Q: What does r²SCAN give for Sr₃CuNb₂O₉ (C2/m, no. 12)?
A: The E_above_hull is 15 meV/atom, the cohesive energy per atom is 6.05 eV per atom and the crystallographic density D_x is 5.62 g/cm³.

Task: estimate the r²SCAN+U result for NiFe3Sb2(PO4)6 (R3).
Answer: cell volume per atom 13 Å³/atom

Task: estimate the r²SCAN+rVV10 result for C₂₈H₂₆CuN₄O₁₀ (P1̄, no. 2).
Answer: formation enthalpy -0.3 eV per atom

Task: estimate the r²SCAN result for Sc2NiRu3 (R-3m).
Answer: compression modulus 192 GPa

Task: estimate the r²SCAN result for BaMnS₃ (C2/c, no. 15).
Answer: band gap pressure coefficient -47.1 meV/GPa, calculated derivative of the band gap with respect to ln V 2.18 eV, calculated direct-gap volume deformation potential a_V 2.07 eV, slope of ln(magnetic moment) vs. ln(volume) 0.37 and bulk modulus B 46.3 GPa

Q: What does r²SCAN+rVV10 give for La₄As₃Se (I4/mmm, no. 139)?
A: The (ρλ)_max (worst transport axis) is 35.3 ×10⁻¹⁶ Ω m².

Task: estimate the r²SCAN result for Rb₃CaPb₂F₉ (P3̄m1, no. 164).
Answer: EFG tensor eigenvalue V_zz for Ca -0.042 ×10²¹ V/m², calcium electric field gradient (EFG) asymmetry parameter 0.00, magnitude of C_Q(Ca) 0.041 MHz, highest Ca NQR frequency 0.009 MHz, EFG tensor eigenvalue V_zz for Pb 0.069 ×10²¹ V/m² and lead electric field gradient (EFG) asymmetry parameter 0.00

Q: What does r²SCAN+rVV10 give for C₁₁H₁₈O₃ (P2₁, no. 4)?
A: The mean Bader atomic volume of carbon is 8.6 Å3, the mean Bader atomic volume of hydrogen is 6.5 Å3 and the mean Bader atomic volume of oxygen is 15.8 Å3.

Task: estimate the r²SCAN result for CaAl₁₂ (I4/mmm, no. 139).
Answer: calcium 3d density of states at the Fermi energy per eV per calcium atom 0.34 and aluminum 3p density of states at the Fermi energy per eV per aluminum atom 0.25

Q: What does r²SCAN give for Rh₂ZrSn (Pmmn, no. 59)?
A: The intensity reflection coefficient at 450 nm is 51 %, the intensity reflection coefficient at 550 nm is 50 %, the intensity reflection coefficient at 633 nm is 48 % and the intensity reflection coefficient at 650 nm is 48 %.

Task: estimate the r²SCAN+U result for La3Al2CrO9 (P-3m1).
Answer: Pugh's ratio B/G 1.56, speed of longitudinal sound waves 7.64 km/s, shear wave velocity 4.49 km/s, Debye sound velocity v_D 4.98 km/s, Debye temperature 664 K and minimum phonon thermal conductivity 1.9 W m⁻¹ K⁻¹

Q: What does r²SCAN give for LaAg₃ (P6₃/mmc, no. 194)?
A: The nearest-neighbour spacing d(Ag–Ag) is 2.88 angstrom and the NN La–Ag separation is 3.26 angstrom.